Calculated properties

According to r2SCAN, Y2AuGe3 (space group #69) has an energy of formation of -0.7 eV per atom. At the r2SCAN level, Zr5CuBi3 (space group P63/mcm) shows a field gradient Vzz (Bi) of -13.6 ×10²¹ V/m², a field gradient's asymmetry (Bi) of 0.90, a quadrupole coupling size (Bi) of 138 MHz and a highest NQR line (Bi) of 21.5 MHz.